RPBE//rev-vdW-DF2 run on NHN* dissociation to NH* + N* at the (111) surface of rhodium (remark: not checked against measurements) finished: reaction energy with each species adsorbed separately = -1.24 eV
rev-vdW-DF2 run on I transfer from adsorbed SiF3I to the Mo/Si-terminated tetragonal MoSi2(110) surface to give SiF3* and I* (remark: not checked against measurements) finished: reaction energy with each species adsorbed separately = -1.43 eV
RPBE//r2SCAN+rVV10 run on Ru(0001) with 1.0 Cl per nm² on its terrace, etch step *RuOCl2 + *Cl → RuOCl3(g) (the Ru is an adatom, and takes Cl from the terrace), 1.01 nm² cell (remark: not checked against measurements; the open-shell product is less sure) finished: ΔE_rxn including desorption of the products = 3.96 eV, product desorption energy from the most stable adsorption geometry found = 3.53 eV
r2SCAN+rVV10//rev-vdW-DF2 run on dissociation of Al(CH3CH(CH2)CH3)2(Cp)* into Al(CH3CH(CH2)CH3)(Cp)* and CH3CH(CH2)CH3* on Al/Sc-terminated Al3Sc(111) (remark: this method puts whole depositions too far uphill) finished: reaction energy with each species adsorbed separately = -0.18 eV
HSE06-D3(BJ)//r2SCAN+rVV10 run on amorphous HfO2 surface with an OH density of 6.7 nm⁻², reaction [C4H10O3P]H* + Ru(EtCp)2 → [C4H10O3P]Ru(EtCp)* + EtCpH (Ru(EtCp)2 = bis(ethylcyclopentadienyl)ruthenium) at a full inhibitor layer of butylphosphonic acid (bound by BuPO3H2 + OH* → PC4H10O3* + H2O; 3.3 per nm²), 1.19 nm² cell (remark: not checked against measurements; one patch of a glass that a learned potential made) finished: final-state energy with products adsorbed, relative to reactants at infinite separation = 1.17 eV, reaction energy including product desorption, relative to the separated reactants = 1.81 eV
r2SCAN on r2SCAN+rVV10 geometries run on vitreous La2Si2O7, reaction La-O + H2O → La-OH + H-O of one molecule with one La-O bond, at one 2.64 Å bond picked as typical, with the attacked La bonded to 8 O, and the leaving O to 1 Si and 3 La at angles of 94°, 98° and 113° to the bond (remark: the same calculation in r2SCAN+rVV10 missed its lab check on reaction energies; a learned potential made the glass; other bonds change too; the search is unsure in glasses with a metal; the attacked bond doesn't fully break) finished: ΔE_rxn (vs. free molecule + empty glass, negative = favourable) = -0.04 eV
optB88-vdW//rev-vdW-DF2 run on reaction Ir(acac)(CO)2* → Ir(acac)(CO)* + CO* on Ir(211), acac: acetylacetonate (remark: this method puts whole depositions too far uphill) finished: reaction energy with each species adsorbed separately = -0.56 eV
optB88-vdW//rev-vdW-DF2 run on reaction between adsorbed Al(CH3CH(CH2)CH3)3 and adsorbed TiI4 yielding Al(CH3CH(CH2)CH3)3I and TiI3 adsorbates on aluminum-terminated Al3Ti(110) (remark: this method puts whole depositions too far uphill) finished: reaction energy with each species adsorbed separately = -0.07 eV
optB88-vdW//rev-vdW-DF2 run on reaction Sc(acac)3* → Sc(acac)2* + acac* on Sc/Si-terminated ScSi(010) (axes c < a < b), acac: acetylacetonate (remark: this method puts whole depositions too far uphill; the program warned about an electronic state) finished: reaction energy with each species adsorbed separately = -0.78 eV
RPBE//rev-vdW-DF2 run on the reaction Ti(NH2)I4* → Ti(NH)I4* + H* on N/Ti-terminated TiN(100) (remark: this method puts whole depositions too far uphill) finished: reaction energy with each species adsorbed separately = 0.67 eV
r2SCAN on r2SCAN+rVV10 geometries run on amorphous organosilicate dielectric (SiCOH) averaging 0.33 methyl groups per silicon atom (simulated as Si30C10O55H30), reaction Si-O + NH3 → Si-NH2 + H-O of one molecule with one Si-O bond, at one 1.62 Å bond picked as typical, with the attacked Si bonded to 4 O, and the leaving O to 2 Si at an angle of 137° to the bond (remark: the same calculation in r2SCAN+rVV10 missed its lab check on reaction energies; the glass is a bond-switching model) finished: ΔE_rxn (vs. free molecule + empty glass, negative = favourable) = 1.40 eV
r2SCAN+rVV10//rev-vdW-DF2 run on CCCC(a) → 2 C2(a) step on a tetragonal WSi2(112) slab with Si termination (remark: not checked against measurements) finished: reaction energy with each species adsorbed separately = 0.90 eV
rev-vdW-DF2 run on the reaction H2O* + Cl* → HCl* + OH* on Si-terminated Mo3Si(110) (remark: not checked against measurements) finished: reaction energy with each species adsorbed separately = 0.59 eV
rev-vdW-DF2 run on reaction Ta(N(CH3)2)5(NH2)* → Ta(N(CH3)2)4(NH2)* + N(CH3)2* on N-terminated ε-TaN(10-11) (remark: this method puts whole depositions too far uphill) finished: reaction energy with each species adsorbed separately = -2.50 eV
optB88-vdW//rev-vdW-DF2 run on Al(CH3CH(CH2)CH3)Br* → Al(CH3CH(CH2)CH3)* + Br* on the Al-terminated γ-TiAl(110) surface (remark: this method puts whole depositions too far uphill) finished: reaction energy with each species adsorbed separately = 0.09 eV
rev-vdW-DF2//r2SCAN+rVV10 run on GaN (10-10) surface, otherwise clean, reaction C2H5* → H* + C2H4(g) (β-hydride elimination; the group's β H atom goes to a surface Ga atom that is two bonds from its site) at two bonded surface atoms (Ga-C2H5 and N-H), 1.32 nm² cell (remark: not checked against measurements) finished: overall reaction energy, products separated = 2.07 eV, ΔEr to the adsorbed product state, prior to desorption = 1.30 eV, energy needed to release the adsorbed product into the gas phase = 0.78 eV
RPBE//rev-vdW-DF2 run on *CH2CHNCH2 → *CH2CNCH2 + *H on NiSi2(111) (Si-terminated) (remark: not checked against measurements) finished: reaction energy with each species adsorbed separately = 0.66 eV
RPBE//rev-vdW-DF2 run on dissociation of adsorbed CH2NC(CH3)NCH into adsorbed CHNC(CH3)NCH and H on the Al/Co-terminated CoAl(110) surface (remark: not checked against measurements) finished: reaction energy with each species adsorbed separately = -0.27 eV
optB88-vdW//rev-vdW-DF2 run on *AlBrCl → *AlCl + *Br on Al3Ta(110) (Al-terminated) (remark: this method puts whole depositions too far uphill) finished: reaction energy with each species adsorbed separately = 0.44 eV
RPBE//rev-vdW-DF2 run on the reaction cyclo[C(CCH)CCHCHCH]* → cyclo[C(CC)CCHCHCH]* + H* on Al/Ni-terminated NiAl(110) (remark: not checked against measurements) finished: reaction energy with each species adsorbed separately = 0.32 eV
rev-vdW-DF2 run on the reaction CCHCHCCCO* → CCHCHCC* + CO* on Mo(111) (remark: not checked against measurements) finished: reaction energy with each species adsorbed separately = -0.25 eV
optB88-vdW//rev-vdW-DF2 run on CHOH_ads → HCO_ads + H_ads on aluminum-terminated theta-phase CuAl2(001) (remark: not checked against measurements) finished: reaction energy with each species adsorbed separately = -0.55 eV
rev-vdW-DF2 run on dissociation step *Si(CH3)3 → *Si(CH3)2 + *CH3 on the (111) facet of Ni (remark: not checked against measurements) finished: reaction energy with each species adsorbed separately = -0.22 eV
RPBE//rev-vdW-DF2 run on reaction TaBr5* + SiCl3* → TaBr4* + SiBrCl3* on the Si-terminated TaSi2(10-12) surface (remark: this method puts whole depositions too far uphill) finished: reaction energy with each species adsorbed separately = -0.12 eV